{"formula": "RuAl(110) (clean surface)", "case": "surface Ru atom (bonded to 6 Al and 4 Ru, and to Sn of the adsorbate; level with the adsorbate-free surface's top heavy atom) beside intact adsorbed SnCl4, coverage = 1.00/nm2", "xc": "RPBE ΔSCF on r2SCAN+rVV10 geometries", "remark": "its lab check passed, but had no case like this; partly dissociated, with a bond stretched by over 18%; its calibration, in a metal, may not carry over; at best metastable, as a reacted form is lower", "E_B(Ru 3d5/2) (E_F = 0, calibrated to one experimental line) [eV]": 278.77}
{"formula": "W5Si3", "sg": "I4/mcm", "xc": "PBEsol + defect scattering theory", "remark": "not checked against measurements; spin-orbit coupling would change it", "Δρ₀ per at% excess W, with W substituting on the 8h Si sublattice, dilute limit [micro-ohm cm]": 55.1, "Δρ₀ per at% excess Si, constitutional vacancies on the 4b W sublattice, dilute limit [micro-ohm cm]": 121}
{"formula": "gas-phase reaction HfBr → Hf + Br", "xc": "a collision-limit estimate on PBE0-D3(BJ)", "remark": "not checked against measurements; spin-orbit coupling is treated only roughly", "upper bound on log10(k∞/s⁻¹) at 200 °C": -29.0, "upper bound on log10(k∞/s⁻¹) at 300 °C": -21.4, "upper bound on log10(k∞/s⁻¹) at 400 °C": -16.1}
{"formula": "wurtzite AlN with In on 25% of the cation sites", "case": "stress-free, one quasi-random Al36In12N48 cell, single domain", "xc": "DFT-LDA", "remark": "not checked against measurements", "second-order elastic constant C11 [GPa]": 340, "second-order elastic constant C12 [GPa]": 135, "second-order elastic constant C13 [GPa]": 109, "second-order elastic constant C33 [GPa]": 343, "second-order elastic constant C44 [GPa]": 92}
{"formula": "formation of CH2CCH2* and H* from CH3CCH2* on the Mo/N-terminated β-Mo2N(001) slab", "xc": "harmonic transition-state theory on r2SCAN+rVV10//rev-vdW-DF2", "remark": "the same calculation in rev-vdW-DF2 missed its lab check on barriers", "log10(k_f/s⁻¹) at 200 °C": 11.2, "log10(k_f/s⁻¹) at 300 °C": 11.5, "log10(k_f/s⁻¹) at 400 °C": 11.8, "log10 k_b (s⁻¹ per site, unit coverages) at 300 °C": 6.6}
{"formula": "MeSH adsorbed on bare Co(0001)", "case": "not dissociated, surface concentration 1.19E14 cm-2", "xc": "vdW-DF2", "remark": "at best metastable, as a reacted form is lower in r2SCAN+rVV10", "shortest bond from adsorbate S to surface Co [angstrom]": 2.35}
{"formula": "elementary step CH3N(CH)CH2* → CH3NCH* + CH2* on IrAl(110) with mixed Al/Ir termination", "xc": "rev-vdW-DF2", "remark": "this method missed its lab check", "barrier height from the adsorbed reactant to the transition state [eV]": 1.13}
{"formula": "gaseous Zn(NHMe)2", "case": "name: bis(methylamido)zinc", "xc": "ωB97M-V without VV10//ωB97X-D3(BJ)", "μ_tot [D]": 0.29}
{"formula": "amorphous In-Ga-Zn oxide (In:Ga:Zn = 1:3:6)", "case": "In atom (with a share of the trapped electrons; neighbours O at 2.09, 2.13, 2.31 and 2.32 Å; nearest metal Zn at 2.60 Å; 4.65 Å from the defect) at interstitial H (charge -1; as a hydroxyl; nearest metals Zn at 2.4 Å, Zn at 2.5 Å, Zn at 2.6 Å, Ga at 2.6 Å and Zn at 3.0 Å)", "xc": "LAK on r2SCAN geometries", "remark": "such values missed their lab check, which had only other elements; a learned potential made the glass; metals trap two of the electrons, and in HSE06 such forms are almost never as stable as charge +1; includes a lasting rearrangement of the glass", "¹¹⁵In nuclear quadrupole coupling constant (C_Q) [MHz]": -409, "asymmetry parameter η of the electric field gradient tensor": 0.04}
{"formula": "sinoite (disilicon dinitride oxide)", "case": "v_O–C_N complex, charge +2, spin 1/2, about C1 symmetry, nucleus: N with 3 Si at 1.71 to 1.74 Å, 2.84 Å from the atom with the most spin", "xc": "HSE06 hybrid DFT", "¹⁴N isotropic hyperfine coupling constant [MHz]": 6.52, "axial part b of the ¹⁴N hyperfine interaction (A∥ = a_iso + 2b) [MHz]": 1.66, "¹⁴N nuclear quadrupole coupling constant [MHz]": -2.14, "η_Q": 0.06, "spin density integrated over the atom's Voronoi cell [electrons]": 0.030, "net s-electron spin within the atom's projector augmented-wave sphere [electrons]": 0.003}
{"formula": "an adlayer of C6H6 on Si-terminated C54-TiSi2(111)", "case": "1.82 nm² cell", "xc": "r2SCAN+rVV10//rev-vdW-DF2", "remark": "not checked against measurements; at best metastable in rev-vdW-DF2; a forced packing, past saturation; lies above a mixture of thinner and denser layers in rev-vdW-DF2", "E_ads per adsorbate at 3.9 nm⁻² (average, negative = bound) [eV]": 0.85}
{"formula": "the gas-phase dissociative electron attachment e⁻ + Hacac → acac + H⁻", "case": "parent molecule: acetylacetone (enol), acac: the neutral radical of the acetylacetonato ligand", "xc": "ωB97M-V//ωB97X-D3(BJ)", "remark": "not checked against measurements", "thermodynamic threshold energy at 0 K [eV]": 3.28}
{"formula": "surface reaction CH3C(CH3)NC(ads) → CH3C(CH2)NC(ads) + H(ads) on Ni/Si-terminated NiSi(111) with 13.0 Si adatoms per nm²", "case": "1.16 nm² surface supercell", "xc": "harmonic transition-state theory on RPBE//rev-vdW-DF2", "log10(k_f/s⁻¹) at 200 °C": 3.8, "log10(k_f/s⁻¹) at 300 °C": 5.2, "log10(k_f/s⁻¹) at 400 °C": 6.2}
{"formula": "(Ca, Ta)-codoped w-GaN with Ca on 4.17% and Ta on 2.08% of cation sites", "case": "σ = 0, monodomain, single SQS configuration, Ga45Ca2TaN48", "xc": "r2SCAN meta-GGA", "remark": "not checked against measurements", "piezoelectric constant e33 [C m⁻²]": 0.80, "piezoelectric constant e31 [C m⁻²]": -0.40, "piezoelectric constant e15 [C m⁻²]": -0.28, "effective e31 of a clamped film [C m⁻²]": -0.63}
{"formula": "gaseous AlMe2(NMe3)", "case": "name: dimethyl(trimethylamine)aluminium", "xc": "ωB97M-V without VV10//ωB97X-D3(BJ)", "remark": "not checked against measurements", "electronic contribution to the mean static polarizability [Å³]": 18.2}
{"formula": "tungsten disilicide (WSi2)", "case": "step running along the [1-11] direction on the (110) facet, C11b structure, unreconstructed, one layer high, from the vicinal (3 2 -1) surface with terraces 9.8 Å wide, second lowest-energy edge termination in PBEsol at midway chemical potentials, whose least coordinated atom is Si with 5 neighbours, with 1 more Si atom per period than the crystal and its terraces would have, for the Si atom with 9 neighbours within 3.13 Å", "xc": "DFT (PBEsol)", "outward relaxation perpendicular to the vicinal surface relative to the bulk-terminated position [angstrom]": 0.20, "average bond length change relative to bulk [%]": 1.7}
{"formula": "the gas-phase dissociative electron attachment e⁻ + SnCl2(NH2) → SnCl(NH2) + Cl⁻", "xc": "PBE0-D3(BJ)//ωB97X-D3(BJ)", "remark": "not checked against measurements", "thermodynamic threshold energy at 0 K [eV]": -1.49}
{"formula": "amorphous indium zinc oxide with an atomic In:Zn ratio of 1:5", "case": "Zn atom (bonded to 4 O; 3.62 Å from the defect) at an O vacancy holding one H (charge +1; as H on metal; the missing O was bonded to 1 In and 4 Zn; nearest metals Zn at 1.8 Å, Zn at 2.2 Å, In at 2.2 Å, Zn at 2.6 Å and Zn at 2.7 Å)", "xc": "LAK on r2SCAN geometries", "remark": "such values missed their lab check; a learned potential made the glass", "⁶⁷Zn quadrupole coupling C_Q (eQV_zz/h) [MHz]": -23.0}
{"formula": "BSG (Si30B8O72, B:Si = 4:15)", "case": "reaction B-O + HF → B-F + H-O of one molecule with one B-O bond, activated complex at one representative 1.36 Å bond, target B linked to 3 O, leaving-group O linked to 1 B and 1 Si at 125° to that bond", "xc": "r2SCAN+rVV10", "remark": "the glass is a bond-switching model; the attacked bond doesn't fully break", "QTAIM charge of the attacked B center [e]": 2.44, "net Bader charge on the departing O [e]": -1.55, "net Bader charge on the reacting molecule's F [e]": -0.77, "partial charge (Bader) on the transferred H [e]": 0.68}
{"formula": "B4 zinc oxide", "case": "C_Zn, 1×10²⁰ cm⁻³ defects in the +2 charge state, C displaced from the lattice site on relaxation, without phonon–carrier scattering", "xc": "PBEsol (partly with r2SCAN force constants) + T-matrix and Boltzmann transport", "remark": "the same calculation in r2SCAN missed its lab check on dopants that give free carriers; the defect's scattering is probably a little low; rough, as an atom is too loosely held to be harmonic", "in-plane (⊥ c) lattice thermal conductivity at 300 K [W/(m K)]": 13.6, "lattice thermal conductivity along the c axis at 300 K [W/(m K)]": 18.6}
{"formula": "cubic boron phosphide", "case": "As_B, q = +2, defect density 1×10²⁰ cm⁻³, without phonon-carrier scattering", "xc": "PBEsol (partly with r2SCAN force constants) + T-matrix and Boltzmann transport", "remark": "the same calculation in r2SCAN missed its lab check on dopants that give free carriers; from a small supercell, whose images affect the defect strongly", "lattice thermal conductivity at 300 K with defect scattering from the mass difference only [W/(m K)]": 171, "κ_lat at 300 K with the defect modeled as a pure force-constant perturbation [W/(m K)]": 342}
{"formula": "gas-phase silylation reaction MoOF4 + SiH4 → MoO(SiH3)F3 + HF", "xc": "PBE0-D3(BJ)//ωB97X-D3(BJ)", "remark": "not checked against measurements", "ΔH_rxn at 298 K [kJ/mol]": 84.6}
{"formula": "amorphous In-Ga-Zn oxide (In:Ga:Zn = 5:1:3)", "case": "O atom (of a hydroxyl; neighbours In at 2.17 Å (which has 6 O), In at 2.24 Å (6 O), In at 2.34 Å (6 O); H at 0.973 Å; 0.97 Å from the defect) at an O vacancy holding two H (charge +2; as one H on metal and a hydroxyl; the missing O was bonded to 3 In and 1 Zn; nearest metals In at 2.0 Å, In at 2.5 Å, In at 2.6 Å, Zn at 2.6 Å and In at 3.6 Å)", "xc": "HSE06 ΔSCF on r2SCAN geometries", "remark": "a learned potential made the glass; without the cell's charged background, about 0.2 eV higher per unit of positive charge", "O 1s core-level binding energy shift relative to the O average in the defect-free film [eV]": 1.68}
{"formula": "gas-phase encounter complex of CH3CH2OH and SiCl(OSiH3)3 leading to HCl and Si(OSiH3)3(OCH2CH3)", "case": "singlet; second reactant: a molecular model of a chloride; surface modeled: silica", "xc": "ωB97X-D3(BJ)", "Si-O bond distance (bond that forms during the reaction) [angstrom]": 3.12, "Si–O Mayer BO (bond made in the reaction)": 0.00}
{"formula": "uncovered (110) face of molybdenum", "case": "W atom (in Cl3W; bonded to 3 Cl, and to 3 Mo of the surface) of the adsorbed product of the step WCl4* → WCl3* + Cl* (earlier: WCl5 dissociates at its bond to Cl), coverage = 0.89/nm2", "xc": "r2SCAN ΔSCF on r2SCAN+rVV10 geometries", "remark": "its lab check passed, but had no case like this; its calibration, in a metal, may not carry over; the product may have lower forms; less sure for a transition metal in a compound", "E_B(W 4f7/2) (E_F = 0, calibrated to one experimental line) [eV]": 31.19}
{"formula": "wurtzite AlN", "sg": "P63mc", "case": "As on Al's site, neutral, 1e20 defects/cm³, averaged over directions", "xc": "HSE06 (partly with r2SCAN force constants) + T-matrix and Boltzmann transport", "remark": "the same calculation in r2SCAN missed its lab check", "relative reduction in κ_ph (300 K) [%]": 65, "defect contribution to the thermal resistivity at 300 K [m K/kW]": 5.5}
{"formula": "MoCl3 + Br⁺ + 2e⁻ channel in the electron ionization of gas-phase MoCl3Br", "xc": "CCSD(T)//ωB97X-D3(BJ)", "remark": "not checked against measurements; some of this molecule's thresholds have a large triples correction", "thermodynamic threshold energy at 0 K [eV]": 14.42}
{"formula": "uncovered (111) face of rhodium", "case": "C atom (in C2H6In; bonded to 3 H and In; one of 2 alike) of the adsorbed product of the step InMe3 → InMe2* + Me*, coverage = 1.01/nm2", "xc": "PBEsol ΔSCF on r2SCAN+rVV10 geometries", "remark": "its lab check passed, but had no case like this; the product may have lower forms", "E_B(C 1s) (E_F = 0, calibrated to one experimental line) [eV]": 282.88}
{"formula": "gas-phase bond fission of CF3CH2CH3 yielding CH3CHCF3 + H", "case": "parent molecule: 1,1,1-trifluoropropane", "xc": "PBE0-D3(BJ)//ωB97X-D3(BJ)", "remark": "not checked against measurements", "dissociation energy at 0 K [eV]": 4.11}
{"formula": "NiAl(110) (clean surface)", "case": "C atom (in C5MoO5; bonded to O and Mo; one of 5 alike) of reacted Mo(CO)6 (split into C5MoO5 (on Al and Ni) and CO (on Ni)), coverage = 1.08/nm2", "xc": "r2SCAN+rVV10", "remark": "other products may be lower", "C–O bond length [angstrom]": 1.15, "C–Mo bond length [angstrom]": 2.05, "vertical distance above the highest heavy atom of the adsorbate-free surface [angstrom]": 2.7}
{"formula": "Mo-doped t-HfO2 (P42/nmc) with 6.25% of cation sites substituted and 3.12% of cation sites vacant for charge compensation", "case": "stress-free, Hf29Mo2O64 SQS supercell, one configuration", "xc": "HSE06 hybrid DFT", "remark": "the same calculation in r2SCAN+rVV10 missed its lab check; the tetragonal cell is distorted, and is tetragonal only on average", "tr(ε^S)/3 (static, relative)": 36.0, "smallest principal component of the clamped static dielectric tensor": 20.0, "intermediate principal low-frequency dielectric constant at constant strain, ionic plus electronic": 38.5, "highest principal component of the static clamped-strain permittivity": 49.4}
{"formula": "the reaction TiCl4* + Si* → TiCl3* + SiCl* on Si-terminated TiSi(210) (axes b < c < a)", "xc": "harmonic transition-state theory on RPBE//rev-vdW-DF2", "remark": "a lower minimum lies just before the saddle", "log10 of the site-normalized forward rate constant in s⁻¹ at unit coverages, 200 °C": 2.7, "log10 of the site-normalized forward rate constant in s⁻¹ at unit coverages, 300 °C": 4.4, "log10 of the site-normalized forward rate constant in s⁻¹ at unit coverages, 400 °C": 5.6}